Computed values

DFT (PBEsol) run on cobalt metal [P63/mmc], free-standing (0001) nanofilm (thickness 1.19 nm), 6 atomic layers, with 9.6 F atoms/nm² adsorbed in an ordered layer on the top face, 300 K, current along [1-100] (remark: not checked against measurements) finished: ballistic conductance per unit width = 15.7 G₀/nm, ballistic Landauer conductance per cross-sectional area G/A = 1.02 ×10¹⁵ S/m², ratio of ballistic conductance per cross-sectional area to that of the bulk = 0.941, conductivity relative to bulk at the same constant relaxation time = 0.883, majority-spin fraction of the ballistic conductance = 43 %
r2SCAN meta-GGA run on nickel monosilicide [Pnma], free-standing (100) nanofilm (thickness 1.28 nm), 20 atomic layers, both faces Si-terminated and cut 0.87 Å above the next Ni layer, with 5.4 N atoms/nm² adsorbed in an ordered layer on the top face, 300 K, current along [010] (remark: not checked against measurements; partly reconstructed from the ideal cut; magnetic here, unlike the bulk, perhaps spuriously; functionals differ widely on its moments) finished: ballistic conductance per unit width for a Fermi level shift of -0.2 eV = 8.82 G₀/nm, ballistic conductance per unit width for a Fermi level shift of -0.1 eV = 9.36 G₀/nm, ballistic conductance per unit width for a Fermi level shift of +0.1 eV = 8.77 G₀/nm, ballistic conductance per unit width for a Fermi level shift of +0.2 eV = 8.68 G₀/nm
r2SCAN meta-GGA run on dimolybdenum nitride [I41/amd], free-standing (100) nanofilm (thickness 0.85 nm), 4 atomic layers, 300 K, current along [001] (remark: not checked against measurements) finished: ballistic conductance per unit width = 4.61 G₀/nm, ballistic Landauer conductance per cross-sectional area G/A = 0.420 ×10¹⁵ S/m², ratio of ballistic conductance per cross-sectional area to that of the bulk = 0.492, conductivity relative to bulk at the same constant relaxation time = 0.296
RPBE on rescaled r2SCAN geometries run on intermetallic Al3Hf [I4/mmm], free-standing (112) nanofilm (thickness 0.23 nm), D022 structure, 1 atomic layer, 300 K, current along [11-1] (remark: not checked against measurements; the relaxation wasn't fully converged; functionals differ widely on its moments) finished: ballistic conductance per unit width for a Fermi level shift of -0.2 eV = 3.10 G₀/nm, ballistic conductance per unit width for a Fermi level shift of -0.1 eV = 3.04 G₀/nm, ballistic conductance per unit width for a Fermi level shift of +0.1 eV = 3.29 G₀/nm, ballistic conductance per unit width for a Fermi level shift of +0.2 eV = 1.93 G₀/nm
RPBE on rescaled r2SCAN geometries run on intermetallic Ru2Al3 [I4/mmm], free-standing (001) nanofilm (thickness 0.71 nm), 5 atomic layers, both faces Al-terminated and cut 1.26 Å above the next Ru layer, 300 K, current along [010] (remark: not checked against measurements) finished: ballistic conductance per unit width for a Fermi level shift of -0.2 eV = 5.70 G₀/nm, ballistic conductance per unit width for a Fermi level shift of -0.1 eV = 4.94 G₀/nm, ballistic conductance per unit width for a Fermi level shift of +0.1 eV = 4.26 G₀/nm, ballistic conductance per unit width for a Fermi level shift of +0.2 eV = 4.04 G₀/nm
RPBE on rescaled r2SCAN geometries run on niobium monophosphide [I41md], free-standing (100) nanofilm (thickness 0.67 nm), 4 atomic layers, with 2.6 Cl atoms/nm² adsorbed in an ordered layer on the top face, 300 K, current along [001] (remark: not checked against measurements) finished: ballistic conductance per unit width = 1.97 G₀/nm, ballistic Landauer conductance per cross-sectional area G/A = 0.226 ×10¹⁵ S/m², ratio of ballistic conductance per cross-sectional area to that of the bulk = 8.59, conductivity relative to bulk at the same constant relaxation time = 6.38, ballistic conductance ratio G/G_clean (same crystallographic direction) = 0.826
PBEsol + non-self-consistent spin-orbit coupling on rescaled r2SCAN geometries run on tantalum heminitride [P-3m1], free-standing (10-10) nanofilm (thickness 1.24 nm), 14 atomic layers, both faces Ta-terminated and cut 0.89 Å above the next Ta layer, 300 K, current along [1-210] (remark: not checked against measurements; functionals differ widely on its moments) finished: ballistic conductance per unit width for a Fermi level shift of -0.2 eV = 9.26 G₀/nm, ballistic conductance per unit width for a Fermi level shift of -0.1 eV = 9.15 G₀/nm, ballistic conductance per unit width for a Fermi level shift of +0.1 eV = 8.85 G₀/nm, ballistic conductance per unit width for a Fermi level shift of +0.2 eV = 8.81 G₀/nm
PBEsol + non-self-consistent spin-orbit coupling on rescaled r2SCAN geometries run on AuAl2 [Fm-3m], free-standing 0.64 nm thick (110) film, 3 atomic layers, 300 K, current along [1-10] (remark: not checked against measurements) finished: ballistic conductance per unit width for a Fermi level shift of -0.2 eV = 5.48 G₀/nm, ballistic conductance per unit width for a Fermi level shift of -0.1 eV = 5.68 G₀/nm, ballistic conductance per unit width for a Fermi level shift of +0.1 eV = 6.11 G₀/nm, ballistic conductance per unit width for a Fermi level shift of +0.2 eV = 5.86 G₀/nm
PBEsol on rescaled r2SCAN geometries run on TiSi2 [Fddd], free-standing 1.24 nm thick (111) film, with a the shortest axis and c the longest, 20 atomic layers, both faces Si-terminated and cut 0.28 Å above the next Si layer, with 4.4 F atoms/nm² adsorbed in an ordered layer on the top face, 300 K, current along [1-10] (remark: not checked against measurements) finished: ballistic conductance per unit width = 6.65 G₀/nm, ballistic Landauer conductance per cross-sectional area G/A = 0.417 ×10¹⁵ S/m², ratio of ballistic conductance per cross-sectional area to that of the bulk = 0.669, conductivity relative to bulk at the same constant relaxation time = 0.287
r2SCAN meta-GGA run on tantalum(III) nitride [P-6m2], free-standing (10-10) nanofilm (thickness 3.05 nm), 24 atomic layers, unlike faces with the top one Ta-terminated, 300 K, current along [0001] (remark: not checked against measurements) finished: ballistic conductance per unit width = 7.09 G₀/nm, ballistic Landauer conductance per cross-sectional area G/A = 0.180 ×10¹⁵ S/m², ratio of ballistic conductance per cross-sectional area to that of the bulk = 7.63, conductivity relative to bulk at the same constant relaxation time = 7.74
PBEsol on rescaled r2SCAN geometries run on intermetallic Pd2Al3 [P-3m1], free-standing (0001) nanofilm (thickness 3.1 nm), 30 atomic layers, both faces Al-terminated and cut 1.02 Å above the next Pd layer, 300 K, current along [11-20] (remark: not checked against measurements) finished: ballistic conductance per unit width for a Fermi level shift of -0.2 eV = 22.5 G₀/nm, ballistic conductance per unit width for a Fermi level shift of -0.1 eV = 22.8 G₀/nm, ballistic conductance per unit width for a Fermi level shift of +0.1 eV = 20.2 G₀/nm, ballistic conductance per unit width for a Fermi level shift of +0.2 eV = 20.5 G₀/nm
PBEsol on rescaled r2SCAN geometries run on intermetallic Pt2Al3 [P-3m1], free-standing (01-12) nanofilm (thickness 0.42 nm), 6 atomic layers, 300 K, current along [01-1-1] (remark: not checked against measurements) finished: ballistic conductance per unit width = 2.80 G₀/nm, ballistic Landauer conductance per cross-sectional area G/A = 0.514 ×10¹⁵ S/m², ratio of ballistic conductance per cross-sectional area to that of the bulk = 1.15, conductivity relative to bulk at the same constant relaxation time = 0.631
RPBE on rescaled r2SCAN geometries run on intermetallic ScAl [Pm-3m], free-standing (111) nanofilm (thickness 0.49 nm), 5 atomic layers, both faces Al-terminated, 300 K, current along [10-1] (remark: not checked against measurements; partly reconstructed from the ideal cut; functionals differ widely on its moments) finished: ballistic conductance per unit width for a Fermi level shift of -0.2 eV = 1.83 G₀/nm, ballistic conductance per unit width for a Fermi level shift of -0.1 eV = 3.10 G₀/nm, ballistic conductance per unit width for a Fermi level shift of +0.1 eV = 3.78 G₀/nm, ballistic conductance per unit width for a Fermi level shift of +0.2 eV = 2.19 G₀/nm
r2SCAN on rescaled PBEsol geometries run on nickel [Fm-3m], free-standing (111) nanofilm (thickness 0.8 nm), 4 atomic layers, 300 K, current along [1-21] (remark: not checked against measurements) finished: ballistic conductance per unit width = 15.1 G₀/nm, ballistic Landauer conductance per cross-sectional area G/A = 1.46 ×10¹⁵ S/m², ratio of ballistic conductance per cross-sectional area to that of the bulk = 0.869, conductivity relative to bulk at the same constant relaxation time = 0.969, majority-spin fraction of the ballistic conductance = 37 %
PBEsol on rescaled r2SCAN geometries run on intermetallic Ni2Al3 [P-3m1], free-standing (11-20) nanofilm (thickness 1.2 nm), 6 atomic layers, 300 K, current along [0001] (remark: not checked against measurements) finished: ballistic conductance per unit width for a Fermi level shift of -0.2 eV = 10.5 G₀/nm, ballistic conductance per unit width for a Fermi level shift of -0.1 eV = 9.85 G₀/nm, ballistic conductance per unit width for a Fermi level shift of +0.1 eV = 8.58 G₀/nm, ballistic conductance per unit width for a Fermi level shift of +0.2 eV = 8.65 G₀/nm
PBEsol + non-self-consistent spin-orbit coupling on rescaled r2SCAN geometries run on MoP [P-6m2], free-standing 1.13 nm thick (11-20) film, 7 atomic layers, with 5.6 F atoms/nm² adsorbed in an ordered layer on the top face, 300 K, current along [1-100] (remark: not checked against measurements; functionals differ widely on its moments) finished: ballistic conductance per unit width for a Fermi level shift of -0.2 eV = 3.88 G₀/nm, ballistic conductance per unit width for a Fermi level shift of -0.1 eV = 2.78 G₀/nm, ballistic conductance per unit width for a Fermi level shift of +0.1 eV = 3.64 G₀/nm, ballistic conductance per unit width for a Fermi level shift of +0.2 eV = 3.22 G₀/nm
r2SCAN meta-GGA run on HfSi2 [Cmcm], free-standing 2.43 nm thick (010) film, 16 atomic layers, both faces Si-terminated and cut 2.10 Å above the next Hf layer, 300 K, current along [100] (remark: not checked against measurements) finished: ballistic conductance per unit width = 12.9 G₀/nm, ballistic Landauer conductance per cross-sectional area G/A = 0.411 ×10¹⁵ S/m², ratio of ballistic conductance per cross-sectional area to that of the bulk = 1.13, conductivity relative to bulk at the same constant relaxation time = 0.986
r2SCAN meta-GGA run on Rh [Fm-3m], free-standing 1.21 nm thick (110) film, 9 atomic layers, with 9.8 N atoms/nm² adsorbed in an ordered layer on the top face, 300 K, current along [1-10] (remark: not checked against measurements; magnetic here, unlike the bulk, perhaps spuriously; functionals differ widely on its moments) finished: ballistic conductance per unit width = 22.8 G₀/nm, ballistic Landauer conductance per cross-sectional area G/A = 1.46 ×10¹⁵ S/m², ratio of ballistic conductance per cross-sectional area to that of the bulk = 0.631, conductivity relative to bulk at the same constant relaxation time = 0.394, majority-spin fraction of the ballistic conductance = 52 %, ballistic conductance ratio G/G_clean (same crystallographic direction) = 0.875